DFT results

Cs2Se in Pnma by r2SCAN, of the electrons alone, at long wavelengths -> birefringence 0.032, refractive index 1.964
beta-AgIO3 by r2SCAN, of the electrons alone, at long wavelengths -> birefringence 0.033, refractive index 2.173
RaZrS3 in Pm-3m by r2SCAN, of the electrons alone, at long wavelengths -> birefringence 0.000, refractive index 2.912
HfS2 in P4_2/mnm by r2SCAN, of the electrons alone, at long wavelengths -> birefringence 0.233, refractive index 3.066 [measured: HfS2 (P-3m1): refractive index = 2.49]
Ti2O3(TeO3) in P2_1 by r2SCAN, of the electrons alone, at long wavelengths -> birefringence 0.083, refractive index 2.381
CsSbB6O12 in R3 by r2SCAN, of the electrons alone, at long wavelengths -> birefringence 0.150, refractive index 1.560
CsSnBr3 in P4/mbm by r2SCAN, of the electrons alone -> birefringence 0.175, refractive index 2.434
K2GeAs2 in Ibam by r2SCAN, of the electrons alone, at long wavelengths -> birefringence 0.660, refractive index 2.475
K3AgSe2 in R-3c by r2SCAN, of the electrons alone, at long wavelengths -> birefringence 0.270, refractive index 1.874
As2Te2S in R-3m by r2SCAN, of the electrons alone -> birefringence 2.096, refractive index 5.310
PbS3 in P-42_1m by r2SCAN, of the electrons alone, at long wavelengths -> birefringence 0.187, refractive index 3.290
NaSCN in R3m by HSE06, of the electrons alone, at long wavelengths -> birefringence 0.360, refractive index 1.587
PaPS in P2_1/c by r2SCAN, of the electrons alone, at long wavelengths -> birefringence 0.601, refractive index 4.131
AuOCl in P21/c by r2SCAN, of the electrons alone -> birefringence 0.455, refractive index 2.585
LiYSe2 in R-3m by r2SCAN, of the electrons alone, at long wavelengths -> birefringence 0.203, refractive index 2.466
CsScS2 in P6_3/mmc by r2SCAN, of the electrons alone, at long wavelengths -> birefringence 0.194, refractive index 2.317